Task: estimate the HSE06 on r2SCAN geometries result for an In atom (bonded to 6 O; 3.16 Å from the defect) at interstitial H (charge +1; as a hydroxyl; nearest metals In at 2.5 Å, Ga at 2.5 Å, Zn at 2.5 Å, In at 2.5 Å and In at 3.0 Å) in a-InGaZnO4 (remark: such values missed their lab check, which had only other elements; a learned potential made the glass).
Answer: ¹¹⁵In NMR quadrupolar coupling parameter C_Q -101 MHz

Task: estimate the LAK on r2SCAN geometries result for an In atom (bonded to 5 O; 3.63 Å from the defect) at an O vacancy (charge +2; the missing O was bonded to 1 In and 2 Ga; nearest metals In at 2.1 Å, Ga at 2.6 Å, Ga at 2.7 Å, Zn at 3.2 Å and In at 3.3 Å) in amorphous indium gallium zinc oxide with an atomic ratio of In:Ga:Zn = 2:1:1 (remark: such values missed their lab check, which had only other elements; a learned potential made the glass).
Answer: ¹¹⁵In NMR quadrupolar coupling parameter C_Q 242 MHz

Task: estimate the HSE06 on r2SCAN geometries result for an In atom (neighbours O at 2.13, 2.14, 2.18, 2.20, 2.20 and 2.26 Å; nearest metal Ga at 3.04 Å; 3.17 Å from the defect) at interstitial H (charge +1; as a hydroxyl; nearest metals Ga at 2.4 Å, In at 2.7 Å, Ga at 2.8 Å, In at 2.8 Å and In at 2.8 Å) in amorphous indium gallium zinc oxide with an atomic ratio of In:Ga:Zn = 4:2:3 (remark: such values missed their lab check, which had only other elements; a learned potential made the glass; the sign means little, as η is near 1).
Answer: ¹¹⁵In NMR quadrupolar coupling parameter C_Q -42 MHz and quadrupolar asymmetry parameter ηQ 0.87

Q: What does DFT-r2SCAN give for an In atom (bonded to 5 O; 3.59 Å from the defect) at an O vacancy holding two H (charge 0; as two H on metals; the missing O was bonded to 4 In; nearest metals In at 2.0 Å, In at 2.1 Å, In at 2.9 Å, In at 3.2 Å and In at 3.6 Å) in a-In2O3 (remark: such values missed their lab check, which had only other elements; a learned potential made the glass; the structure isn't a minimum in HSE06)?
A: The ¹¹⁵In NMR quadrupolar coupling parameter C_Q is 284 MHz and the quadrupolar asymmetry parameter ηQ is 0.23.

Q: What does LAK on r2SCAN geometries give for an In atom (bonded to 5 O; 3.80 Å from the defect) at interstitial H (charge -1; as H on metal; nearest metals In at 2.0 Å, In at 2.1 Å, In at 2.3 Å, Zn at 2.8 Å and Ga at 3.4 Å) in amorphous In-Ga-Zn oxide (In:Ga:Zn = 5:1:3) (remark: such values missed their lab check, which had only other elements; a learned potential made the glass; usually not the lowest form at this charge)?
A: The ¹¹⁵In NMR quadrupolar coupling parameter C_Q is -156 MHz.

Q: What does DFT-r2SCAN give for an In atom (bonded to 6 O; to 5 O without the defect; 3.82 Å from the defect) at an O vacancy (charge +2; the missing O was bonded to 3 In and 1 Zn; nearest metals Zn at 2.1 Å, In at 2.2 Å, In at 2.5 Å, In at 2.7 Å and Zn at 3.4 Å) in amorphous In-Zn oxide (In:Zn = 1:1) (remark: such values missed their lab check, which had only other elements; a learned potential made the glass)?
A: The ¹¹⁵In NMR quadrupolar coupling parameter C_Q is -292 MHz and the quadrupolar asymmetry parameter ηQ is 0.21.